Task: estimate the HSE06-D3(BJ)//r²SCAN+rVV10 result for the etch step (*Ge)(*GeH)GeF2 + HCl(g) → (*Ge)GeClF2 + *GeH2 (HCl breaking the Ge-Ge chain bond; once the site has reacted with 1 HF) on Ge(110), with one H on each top Ge atom (1.36 nm² cell) (remark: not checked against measurements).
Answer: adsorption energy ΔE_ads of the unreacted species (more negative = more strongly bound) -0.30 eV, energy of reaction (infinitely separated reactants to product) 0.40 eV and ΔE_rxn (separated reactants → product, best site found) 0.11 eV

Task: estimate the ωB97M-V//r²SCAN+rVV10 result for the etch step (*O)2SiF2 + HCl(g) → (*O)SiClF2 + *OH (HCl breaking the Si-O back bond; once the site has reacted with 1 HF) on amorphous SiO₂ (4.1 OH/nm²) (bonded neighbors of one Si in the initial state: F (1.57 Å), F (1.57 Å), O (1.61 Å), O (1.61 Å), lateral cell area 1.45 nm²) (remark: not checked against measurements; one patch of a glass that a learned potential made; one site of one small amorphous model; the surface is metastable, as it has a lower form).
Answer: adsorption energy E_ads prior to reaction, with negative values for exothermic adsorption -0.42 eV, product energy with respect to the separated reactants 0.02 eV and ΔE_rxn (separated reactants → product, most favourable site found) -0.05 eV

Task: estimate the ωB97M-V//r²SCAN+rVV10 result for the reaction H2(g) + Br* → H* + HBr(g) (exchange with a surface group; the two bonds swap partners) at a surface Si atom on bromine-covered silicon (001) 2×1 surface (2.36 nm² surface cell) (remark: not checked against measurements).
Answer: E_ads of the unreacted molecule (negative = bound) -0.04 eV, E(separated products) − E(separated reactants) 0.76 eV, E(adsorbed products) − E(separated reactants), before desorption 0.61 eV and ΔE_des of the gaseous product 0.15 eV

Task: estimate the r²SCAN+rVV10 result for the etch step (*Ge)2(*SiH)Ge(OH) + H2O(g) → (*Ge)2Ge(OH)2 + *SiH2 (H2O breaking the Ge-Si dimer bond) on Si0.5Ge0.5(100)-(2×1), with one H on each dimer atom (1.22 nm² cell) (remark: not checked against measurements; one random arrangement of the alloy).
Answer: adsorption energy E_ads prior to reaction, with negative values for exothermic adsorption -0.50 eV and product energy with respect to the separated reactants -0.41 eV

Task: estimate the RPBE//r²SCAN+rVV10 result for the reaction H2O(g) → OH* + H* (dissociative adsorption; OH goes to the Si atom and H to the C atom) at an atom of a step's edge and a top atom bonded to it (bare Si and bare C) on stepped 4H-SiC(0001̄) surface with bilayer steps, H-terminated except at the reaction site (2.62 nm² surface cell) (remark: not checked against measurements).
Answer: E_ads of the unreacted molecule (negative = bound) -0.31 eV and E_rxn (product vs. separated reactants) -3.10 eV

Task: estimate the rev-vdW-DF2//r²SCAN+rVV10 result for the reaction NH3(g) + CH3* → NH2* + CH4(g) (exchange with a surface group; the molecule's H atom bonds to the surface group's C atom, and the rest of the molecule stays on the surface) at a surface Ga atom on otherwise clean GaN(10-10), strained by −3.0% in its plane (a neighbouring N bears H, 1.24 nm² cell) (remark: not checked against measurements).
Answer: E_ads of the unreacted molecule (negative = bound) -1.59 eV, E(separated products) − E(separated reactants) -0.76 eV, E(adsorbed products) − E(separated reactants), before desorption -0.96 eV and ΔE_des of the gaseous product 0.20 eV

Task: estimate the HSE06-D3(BJ)//r²SCAN+rVV10 result for the ligand transfer F* + AlH(CH3)2 → H* + AlF(CH3)2, which hands H to a top Zn atom (originally bonded to 4 F and 1 O) on fluorinated wurtzite ZnO(101̄0) with 11.9 F/nm² (1.34 nm² surface cell) (remark: not checked against measurements; the surface is metastable, as it has a lower form).
Answer: adsorption energy E_ads prior to reaction, with negative values for exothermic adsorption -2.07 eV, energy of reaction between the separated reactants and the separated products -0.73 eV, energy of the adsorbed products relative to the separated reactants, before desorption -2.60 eV, energy change on desorption of the gaseous product 1.87 eV and ΔEr between separated reactants and separated products, surface in its lowest-lying structure found -0.87 eV

Task: estimate the HSE06-D3(BJ)//r²SCAN+rVV10 result for the reaction N-Hf(NH2)2(NMe2)* + NH3 → N-Hf(NH2)3* + HNMe2 (co-reactant's ligand exchange; following N-H* + Hf(NMe2)4 → N-Hf(NMe2)3* + HNMe2 and then N-Hf(NMe2)3* + NH3 → N-Hf(NH2)(NMe2)2* + HNMe2 and then N-Hf(NH2)(NMe2)2* + NH3 → N-Hf(NH2)2(NMe2)* + HNMe2; the grafted Hf is bonded to one N, one NH and one NH2 of the surface) on β-Si₃N₄(0001) with 6.0 surface NH₂ and 6.0 surface NH species per square nanometre (1.50 nm² surface cell) (remark: not checked against measurements).
Answer: E_ads of the unreacted molecule (negative = bound) -0.75 eV, E(separated products) − E(separated reactants) 0.23 eV, energy change from the separated reactants to the separated products, at the energetically preferred site found 0.13 eV, E(adsorbed products) − E(separated reactants), before desorption -0.47 eV and ΔE_des of the gaseous product 0.70 eV

Task: estimate the HSE06-D3(BJ)//r²SCAN+rVV10 result for the ligand transfer F* + Ga(CH3)3 → CH3* + GaF(CH3)2, which hands CH3 to a top Ga atom (originally bonded to 3 F and 2 O) on fluorinated β-Ga2O3(010), with 11.6 F per nm² (1.37 nm² cell) (remark: not checked against measurements; a ligand has nearly transferred in the adsorbed state; the surface is metastable, as it has a lower form).
Answer: adsorption energy E_ads prior to reaction, with negative values for exothermic adsorption -1.21 eV

Q: What does ωB97M-V//r²SCAN+rVV10 give for the ligand transfer F* + TiCl4 → Cl* + TiFCl3, which hands Cl to a top Ga atom (originally bonded to 5 F) on GaF₃(011̄2) at its fivefold site (2.01 nm² surface cell) (remark: not checked against measurements)?
A: The adsorption energy E_ads prior to reaction, with negative values for exothermic adsorption is -1.57 eV and the energy of the adsorbed products relative to the separated reactants, before desorption is -1.01 eV.

Task: estimate the HSE06-D3(BJ)//r²SCAN+rVV10 result for the reaction O-H* + AlEt3 → O-AlEt2* + C2H6 (first ligand exchange) on hydroxylated α-Al2O3(0001), with 15.3 bridging OH per nm² (1.37 nm² cell) (remark: not checked against measurements).
Answer: E_ads of the unreacted molecule (negative = bound) -1.90 eV, E(separated products) − E(separated reactants) -2.47 eV, energy change from the separated reactants to the separated products, at the energetically preferred site found -2.88 eV, E(adsorbed products) − E(separated reactants), before desorption -2.79 eV and ΔE_des of the gaseous product 0.32 eV